formula	case	theory	remark	result
amorphous SiO2 with 4.1 OH/nm²	reaction O-H* + Ru(PhEt)(Et-chd) → O-Ru(PhEt)(Et-chd·H)* (Ru(PhEt)(Et-chd) = (1-ethyl-1,4-cyclohexadiene)(ethylbenzene)ruthenium) at a full inhibitor layer of butylphosphonic acid (bound by BuPO3H2 + OH* → PC4H10O3* + H2O; 3.4 per nm²), less one molecule per cell,, lateral cell area 1.45 nm², under 10 Pa of gas	transition-state theory on HSE06-D3(BJ)//r2SCAN+rVV10	not checked against measurements; a spectator ligand has slipped on or left its metal; an unconfirmed saddle; one patch of a glass that a learned potential made; the slab has a lower form; with estimated vibrations	log10 of the first-order rate constant for reaction of the adsorbed species, in s⁻¹, at 250 °C -6.0
amorphous InGaZnO4	Ga atom (bonded to 4 O; 3.23 Å from the defect) at interstitial H (charge -1; as H on metal; nearest metals Zn at 1.7 Å, Ga at 1.7 Å, Zn at 2.7 Å, Ga at 3.2 Å and Ga at 3.2 Å)	LAK on r2SCAN geometries	such values missed their lab check; a learned potential made the glass; usually not the lowest form at this charge; the sign means little, as η is near 1	C_Q(⁷¹Ga) 11.0 MHz
amorphous HfO2 with 6.7 OH/nm²	reaction O-H* + Hf(OtBu)4 → O-Hf(OtBu)3* + tBuOH (Hf(OtBu)4 = tetrakis(tert-butoxo)hafnium) at a full inhibitor layer of bis(dimethylamino)dimethylsilane (bound by SiMe2(NMe2)2 + H* → SiC4H12N* + C2H7N; 1.7 per nm²), 1.19 nm² surface unit cell	optB88-vdW//r2SCAN+rVV10	not checked against measurements; a higher saddle may lie on the way; a surface atom is drawn up, over an unknown barrier; an unconfirmed saddle; crowded by its periodic images; one patch of a glass that a learned potential made	energy barrier with respect to the adsorbed state 1.63 eV